Calculated properties

At the transition-state theory on RPBE//r²SCAN+rVV10 level, the etch step (*O)3SiH + HF(g) → (*O)3SiF + H2(g) (HF replacing H) on α-cristobalite SiO2(101) with 4.9 Si-H per nm² (computational cell spanning 1.63 nm² in the surface plane) (remark: r2SCAN+rVV10 missed its lab check on barriers) shows a common logarithm of the rate in s⁻¹ per empty site for crossing the barrier from the gas at 1 Torr and 25 °C of -22.4, a common logarithm of the rate in s⁻¹ per empty site for crossing the barrier from the gas at 1 Torr and 250 °C of -11.5 and a common logarithm of the rate in s⁻¹ per empty site for crossing the barrier from the gas at 1 Torr and 600 °C of -5.7. According to transition-state theory on r²SCAN+rVV10, the reaction NH2* + HCOOH → O2CH* + NH3 (surface group's replacement) on NH₂/NH-terminated β-Si₃N₄(101̄0) (4.5 NH₂ nm⁻², 4.5 NH nm⁻²) (cell cross-section 1.32 nm² parallel to the surface) (remark: not checked against measurements; a barrierless path may exist) has a lg(r/s⁻¹) per free surface site, gas → TS, 1 Torr, 200 °C of -1.0, a lg(r/s⁻¹) per free surface site, gas → TS, 1 Torr, 300 °C of -0.7, a lg(r/s⁻¹) per free surface site, gas → TS, 1 Torr, 400 °C of -0.5, a lg(k/s⁻¹), adsorbed state → TS, at 100 °C of -2.4, a lg(k/s⁻¹), adsorbed state → TS, at 200 °C of 0.7 and a lg(k/s⁻¹), adsorbed state → TS, at 300 °C of 2.7. According to transition-state theory on HSE06-D3(BJ)//r²SCAN+rVV10, the etch step (*Ge)2(*SiF)SiF + HF(g) → (*Ge)2SiF2 + *SiHF (HF breaking the Si-Si dimer bond; Ge in place of two of the site's Si neighbours) on F-terminated Si(100)-(2×1), one F per dimer atom (simulation cell with a 1.18 nm² cross-section parallel to the surface) (remark: r2SCAN+rVV10 missed its lab check on barriers) has a log10 of the pseudo-first-order rate constant in s⁻¹ per free site, from the gas at 1 Torr and 25 °C of -18.3, a log10 of the pseudo-first-order rate constant in s⁻¹ per free site, from the gas at 1 Torr and 250 °C of -9.1, a log10 of the pseudo-first-order rate constant in s⁻¹ per free site, from the gas at 1 Torr and 600 °C of -4.1, a log10 of the rate coefficient in s⁻¹ for crossing the activation barrier from the adsorbed state, 25 °C of -11.9 and a log10 of the rate coefficient in s⁻¹ for crossing the activation barrier from the adsorbed state, 250 °C of -1.4. At the transition-state theory on HSE06-D3(BJ)//r²SCAN+rVV10 level, the reaction AsH3(g) → AsH2* + H* (dissociative adsorption) at the two atoms of one dimer (bare Si and bare Si) on clean Si(001)-(2×1) surface with one As substituted just below the reaction site (cell cross-section 2.36 nm² parallel to the surface) (remark: r2SCAN+rVV10 missed its lab check on barriers; its electronic state is in doubt) shows a lg(r/s⁻¹) per free surface site, gas → TS, 1 Torr, 600 °C of 4.5, a lg(r/s⁻¹) per free surface site, gas → TS, 1 Torr, 800 °C of 4.1, a lg(r/s⁻¹) per free surface site, gas → TS, 1 Torr, 1000 °C of 4.0, a lg(k/s⁻¹), adsorbed state → TS, at 400 °C of 7.7, a lg(k/s⁻¹), adsorbed state → TS, at 600 °C of 8.9 and a lg(k/s⁻¹), adsorbed state → TS, at 800 °C of 9.6. At the transition-state theory on r²SCAN+rVV10 level, the etch step CH3F(g) → CH3 (on 1 O) + F (on 2 In) (CH3F breaking its C-F bond) on clean (111) face of In₂O₃ in the bixbyite structure (computational cell spanning 1.78 nm² in the surface plane) (remark: not checked against measurements) shows a common logarithm of the rate in s⁻¹ per empty site for crossing the barrier from the gas at 1 Torr and 250 °C of -6.4, a common logarithm of the rate in s⁻¹ per empty site for crossing the barrier from the gas at 1 Torr and 600 °C of -2.3, a log₁₀[k(25 °C)/s⁻¹] for reaction from the adsorbed complex of -14.5, a log₁₀[k(250 °C)/s⁻¹] for reaction from the adsorbed complex of -2.8 and a log₁₀[k(600 °C)/s⁻¹] for reaction from the adsorbed complex of 3.5. At the transition-state theory on rev-vdW-DF2//r²SCAN+rVV10 level, the reaction Ge-H* + HfCl4 → Ge-Cl* + HfHCl3 (ligand's swap with surface hydrogen) on Ge(100)-(2×1):H, one H per surface dimer atom (cell cross-section 1.28 nm² parallel to the surface) (remark: not checked against measurements; the products lie above the transition state) shows a lg(r/s⁻¹) per free surface site, gas → TS, 1 Torr, 100 °C of -8.5, a lg(r/s⁻¹) per free surface site, gas → TS, 1 Torr, 200 °C of -6.5, a lg(r/s⁻¹) per free surface site, gas → TS, 1 Torr, 300 °C of -5.2, a lg(r/s⁻¹) per free surface site, gas → TS, 1 Torr, 400 °C of -4.3, a lg(k/s⁻¹), adsorbed state → TS, at 100 °C of -2.4 and a lg(k/s⁻¹), adsorbed state → TS, at 200 °C of 0.7. At the transition-state theory on r²SCAN+rVV10 level, the ligand transfer F* + NbCl5 → Cl* + NbFCl4, which hands Cl to a top Hf atom (originally bonded to 5 F and 3 O) on m-HfO₂(1̄11) fluorinated to 18.3 F per nm² (simulation cell with a 1.31 nm² cross-section parallel to the surface) (remark: this method missed its lab check on barriers; a higher saddle may lie on the way; the products lie above the transition state; the starting site has a lower form; the surface is metastable, as it has a lower form) shows a log10 of the pseudo-first-order rate constant in s⁻¹ per free site, from the gas at 1 Torr and 150 °C of -0.4, a log10 of the pseudo-first-order rate constant in s⁻¹ per free site, from the gas at 1 Torr and 250 °C of -0.5, a log10 of the pseudo-first-order rate constant in s⁻¹ per free site, from the gas at 1 Torr and 350 °C of -0.5, a log10 of the rate coefficient in s⁻¹ for crossing the activation barrier from the adsorbed state, 150 °C of 3.6, a log10 of the rate coefficient in s⁻¹ for crossing the activation barrier from the adsorbed state, 250 °C of 5.2 and a log10 of the rate coefficient in s⁻¹ for crossing the activation barrier from the adsorbed state, 350 °C of 6.3. At the transition-state theory on r²SCAN+rVV10 level, the etch step (*Ge)2(*SiH)GeH + HF(g) → (*Ge)2GeHF + *SiH2 (HF breaking the Ge-Si dimer bond) on 2×1-reconstructed Si₀.₅Ge₀.₅(100) surface, one H per dimer atom (simulation cell with a 1.22 nm² cross-section parallel to the surface) (remark: this method missed its lab check on barriers; one random arrangement of the alloy) shows a log10 of the pseudo-first-order rate constant in s⁻¹ per free site, from the gas at 1 Torr and 25 °C of -18.9, a log10 of the pseudo-first-order rate constant in s⁻¹ per free site, from the gas at 1 Torr and 250 °C of -9.3, a log10 of the pseudo-first-order rate constant in s⁻¹ per free site, from the gas at 1 Torr and 600 °C of -4.1 and a log10 of the rate coefficient in s⁻¹ for crossing the activation barrier from the adsorbed state, 25 °C of -12.5. At the transition-state theory on RPBE//r²SCAN+rVV10 level, the reaction AlCH3(g) + H* → AlH(CH3)* (insertion in a surface bond) at a surface C atom on H-covered 4H-SiC(0001̄) (cell cross-section 0.98 nm² parallel to the surface) (remark: not checked against measurements) shows a lg(r/s⁻¹) per free surface site, gas → TS, 1 Torr, 1100 °C of -4.2, a lg(r/s⁻¹) per free surface site, gas → TS, 1 Torr, 1350 °C of -3.0 and a lg(r/s⁻¹) per free surface site, gas → TS, 1 Torr, 1600 °C of -2.0. According to transition-state theory on ωB97M-V//r²SCAN+rVV10, the reaction SiH4(g) → SiH3* + H* (dissociative adsorption; SiH3 goes to the As atom and H to the Ga atom) at a threefold atom at the trench's edge and the dimer atom that it bears (bare Ga and bare As) on clean GaAs(001)-β2(2×4) (cell cross-section 2.55 nm² parallel to the surface) (remark: r2SCAN+rVV10 missed its lab check on barriers) has a lg(r/s⁻¹) per free surface site, gas → TS, 1 Torr, 400 °C of -3.9, a lg(r/s⁻¹) per free surface site, gas → TS, 1 Torr, 550 °C of -2.6, a lg(r/s⁻¹) per free surface site, gas → TS, 1 Torr, 700 °C of -1.7, a lg(k/s⁻¹), adsorbed state → TS, at 400 °C of 2.5, a lg(k/s⁻¹), adsorbed state → TS, at 550 °C of 4.1 and a lg(k/s⁻¹), adsorbed state → TS, at 700 °C of 5.3. According to transition-state theory on r²SCAN+rVV10, the ligand transfer F* + TiCl4 → Cl* + TiFCl3, which hands Cl to a top Al atom (originally bonded to 6 F) on α-AlF3(01-12) at its sixfold site (1.92 nm² cell) (remark: this method missed its lab check on barriers; a higher saddle may lie on the way; a lower path may exist; the products lie above the transition state) has a log10 of the pseudo-first-order rate constant in s⁻¹ per free site, from the gas at 1 Torr and 350 °C of 1.5, a log10 of the rate coefficient in s⁻¹ for crossing the activation barrier from the adsorbed state, 150 °C of -3.6, a log10 of the rate coefficient in s⁻¹ for crossing the activation barrier from the adsorbed state, 250 °C of -0.3 and a log10 of the rate coefficient in s⁻¹ for crossing the activation barrier from the adsorbed state, 350 °C of 2.0. At the transition-state theory on RPBE//r²SCAN+rVV10 level, the reaction SiHCl3(g) → SiHCl2* + Cl* (dissociative adsorption; SiHCl2 goes to the Sn atom and Cl to the Si atom) at the two atoms of one dimer (bare Si and bare Sn) on otherwise H-covered Si(001)-2×1 (2.36 nm² cell) (remark: r2SCAN+rVV10 missed its lab check on barriers) shows a lg(r/s⁻¹) per free surface site, gas → TS, 1 Torr, 400 °C of -4.9, a lg(r/s⁻¹) per free surface site, gas → TS, 1 Torr, 600 °C of -3.4, a lg(r/s⁻¹) per free surface site, gas → TS, 1 Torr, 800 °C of -2.5 and a lg(r/s⁻¹) per free surface site, gas → TS, 1 Torr, 1000 °C of -1.9.